{"compound": "Mg2Cu5Zn", "space_group": "P4/mmm", "method": "r2SCAN meta-GGA", "density of states at the Fermi level [per eV per atom]": 0.28}
{"compound": "Zn2MgSeO6", "space_group": "C2/c", "method": "r2SCAN shifted to the HSE06 gap", "direct absorption onset at α = 1 μm⁻¹ [eV]": 3.57, "theoretical onset energy in excess of the band gap Eg [eV]": 0.07, "direct absorption onset at α = 10 μm⁻¹ [eV]": 4.27, "coefficient of direct absorption for 589 nm light [per μm]": 0.00, "ideal solar conversion efficiency of a 0.5 micron thick PV cell without phonon-assisted absorption [%]": 0.9}
{"compound": "InIr5Nb4", "space_group": "P4/mmm", "method": "r2SCAN meta-GGA", "imaginary part of the interband dielectric function at 3 eV": 22, "imaginary part of the interband dielectric function at 5 eV": 14}
{"compound": "AgLa2O2", "space_group": "I4/mmm", "method": "r2SCAN meta-GGA", "Drude plasma frequency [eV]": 3.06, "√⟨v_F²⟩ [×10⁵ m/s]": 5.13, "electrical resistivity times electron MFP [×10⁻¹⁶ Ω m²]": 27.2, "ħω_p,min [eV]": 0.54, "maximum plasma frequency [eV]": 3.73, "ρλ product along the best axis [×10⁻¹⁶ Ω m²]": 18.3}
{"compound": "Fe5Ti4Sc", "space_group": "P4/mmm", "method": "r2SCAN meta-GGA", "scandium 3d occupation number per atom": 2.0, "occupied Sc 3d band center relative to the Fermi level [eV]": -1.66, "titanium 3d occupation number per atom": 2.9, "occupied Ti 3d band center relative to the Fermi level [eV]": -2.05, "iron 3d occupation number per atom": 7.0, "occupied Fe 3d band center relative to the Fermi level [eV]": -1.56}
{"compound": "Ti9C2O4", "space_group": "P-3c1", "method": "r2SCAN meta-GGA", "mean net atomic charge of Ti from Bader analysis [e]": 1.15, "mean net atomic charge of C from Bader analysis [e]": -2.23, "mean net atomic charge of O from Bader analysis [e]": -1.48}
{"compound": "RhPt2Rb2S4", "space_group": "Fmmm", "method": "r2SCAN+rVV10", "N(EF) with SOC [per eV per atom]": 0.13, "cohesive energy including spin-orbit coupling [eV atom⁻¹]": 4.20}
{"compound": "Sr2Mg3Pt2", "space_group": "C2/m", "method": "r2SCAN meta-GGA", "elastic tensor component C44 [GPa]": 34.4, "elastic tensor component C55 [GPa]": 24.2, "elastic tensor component C66 [GPa]": 29.7, "elastic tensor component C15 [GPa]": 2.7, "elastic tensor component C25 [GPa]": 1.2, "elastic tensor component C35 [GPa]": 6.9}
{"compound": "Ni3La3Si", "space_group": "C2/m", "method": "r2SCAN meta-GGA", "distance between the nearest nickel and silicon atoms [Å]": 2.27, "shortest Ni–Ni distance [Å]": 2.54, "distance between the nearest lanthanum and nickel atoms [Å]": 2.90}
{"compound": "Nb2Cd2O7", "space_group": "Ima2", "method": "r2SCAN meta-GGA", "effective hole mass parallel to a [m_0]": 2.0, "hole eff. mass (c direction) [m_0]": 3.0, "hole effective mass along b [m_0]": 3.2}
{"compound": "Mo2NpNaO8", "space_group": "I-4", "method": "r2SCAN+U", "total magnetic moment per atom [μ_B/atom]": 0.33}
{"compound": "Zr4GeC2Bi", "space_group": "P-6m2", "method": "r2SCAN meta-GGA", "principal EFG component Vzz at the Bi site [×10²¹ V/m²]": -56.3, "(Vxx − Vyy)/Vzz at the Bi site": 0.00, "magnitude of CQ(Bi) [MHz]": 574, "maximum bismuth nuclear quadrupole resonance (NQR) frequency [MHz]": 95.7}
{"compound": "Au2Nb4Ta5", "space_group": "P-1", "method": "r2SCAN meta-GGA", "Drude plasma frequency [eV]": 3.41, "√⟨v_F²⟩ [×10⁵ m/s]": 3.02, "electrical resistivity times electron MFP [×10⁻¹⁶ Ω m²]": 14.2, "ħω_p,min [eV]": 2.95, "maximum plasma frequency [eV]": 3.93, "ρλ product along the best axis [×10⁻¹⁶ Ω m²]": 11.1}
{"compound": "MnY4OS6", "space_group": "P6_3mc", "method": "r2SCAN meta-GGA", "yttrium 4d occupation number per atom": 1.5, "centre of gravity of the occupied Y 4d states with respect to the top of the valence band [eV]": -3.18, "manganese 3d occupation number per atom": 5.3, "centre of gravity of the occupied Mn 3d states with respect to the top of the valence band [eV]": -2.73, "oxygen 2p occupation number per atom": 4.9, "centre of gravity of the occupied O 2p states with respect to the top of the valence band [eV]": -4.16}
{"compound": "Pd3CaP", "space_group": "Aea2", "method": "r2SCAN meta-GGA", "remark": "metallic, and in good metals electrons carry most of the heat", "bulk-to-shear modulus ratio": 3.40, "compressional wave velocity [km s⁻¹]": 4.56, "shear-wave speed cs [km s⁻¹]": 2.10, "average sound velocity [km s⁻¹]": 2.36, "T_Debye [K]": 269, "amorphous limit of the lattice thermal conductivity [W m-1 K-1]": 0.71}
{"compound": "VCeO4F", "space_group": "C2/m", "method": "r2SCAN meta-GGA", "principal EFG component Vzz at the F site [×10²¹ V/m²]": 3.49, "(Vxx − Vyy)/Vzz at the F site": 0.20}
{"compound": "Ni3Lu2P4", "space_group": "P-4m2", "method": "r2SCAN meta-GGA", "E_f [eV atom⁻¹]": -1.08}
{"compound": "Zn3La4", "space_group": "R-3m", "method": "r2SCAN meta-GGA", "PDOS(EF) of lanthanum 5d orbitals per eV per atom of La": 1.60, "PDOS(EF) of lanthanum 4f orbitals per eV per atom of La": 0.13, "PDOS(EF) of zinc 3d orbitals per eV per atom of Zn": 0.023}
{"compound": "SnAu6Ag", "space_group": "Amm2", "method": "r2SCAN meta-GGA", "N(EF) with SOC [per eV per atom]": 0.31}
{"compound": "Ni12Y2Si7", "space_group": "P-6", "method": "r2SCAN meta-GGA", "E_f [eV atom⁻¹]": -0.67}
{"compound": "VKCl3", "space_group": "P6_3/mmc", "method": "r2SCAN+U+rVV10", "largest spin magnetic moment in an atom-centered sphere [Bohr magnetons]": 2.42, "energy by which the best altermagnetic configuration is favored over the best non-altermagnetic one [meV per magnetic atom]": -0.8}
{"compound": "AgNa5Br6", "space_group": "C2/m", "method": "r2SCAN+rVV10", "volume [Å^3/atom]": 25.2}
{"compound": "Al2FeZr3Hf3", "space_group": "P-62m", "method": "r2SCAN meta-GGA", "hafnium 5d occupation number per atom": 3.0, "occupied Hf 5d band center relative to the Fermi level [eV]": -1.53, "zirconium 4d occupation number per atom": 3.1, "occupied Zr 4d band center relative to the Fermi level [eV]": -1.65, "iron 3d occupation number per atom": 6.9, "occupied Fe 3d band center relative to the Fermi level [eV]": -1.95}
{"compound": "In5Zn2Ti4", "space_group": "P2/m", "method": "r2SCAN meta-GGA", "indium 5p occupation number per atom": 2.4, "occupied In 5p band center relative to the Fermi level [eV]": -3.22}
{"compound": "Ga5Sc", "space_group": "Cmmm", "method": "r2SCAN meta-GGA", "resistivity × MFP, worst axis [×10⁻¹⁶ Ω m²]": 12.2}
{"compound": "CdPbCs2O4", "space_group": "I-4", "method": "r2SCAN meta-GGA", "electron effective mass m* [m_0]": 0.43}
{"compound": "PdZrMg2", "space_group": "Cmcm", "method": "r2SCAN meta-GGA", "E_f [eV atom⁻¹]": -0.32}
{"compound": "Y6Ni2Zn", "space_group": "Immm", "method": "r2SCAN meta-GGA", "imaginary part of the interband dielectric function at 3 eV": 11, "imaginary part of the interband dielectric function at 5 eV": 4.8}
{"compound": "C7H6K3N3O4PbS3", "space_group": "P2_1/m", "method": "r2SCAN+rVV10 shifted to the HSE06 gap", "direct absorption onset at α = 1 μm⁻¹ [eV]": 4.78, "theoretical onset energy in excess of the band gap Eg [eV]": 0.06, "direct absorption onset at α = 10 μm⁻¹ [eV]": 5.06, "coefficient of direct absorption for 589 nm light [per μm]": 0.00, "ideal solar conversion efficiency of a 0.5 micron thick PV cell without phonon-assisted absorption [%]": 0.0}
{"compound": "GaNb2B", "space_group": "P6_3/mmc", "method": "r2SCAN meta-GGA", "mean Nb Bader volume [Å³]": 14.3, "mean Ga Bader volume [Å³]": 20.0, "mean B Bader volume [Å³]": 12.0}
{"compound": "Co3YLa", "space_group": "Cmcm", "method": "r2SCAN meta-GGA", "volume [Å^3/atom]": 20.1}
{"compound": "Eu2ClF3", "space_group": "P-4m2", "method": "r2SCAN meta-GGA", "distance between the nearest europium and fluorine atoms [Å]": 2.55, "distance between the nearest europium and chlorine atoms [Å]": 2.77}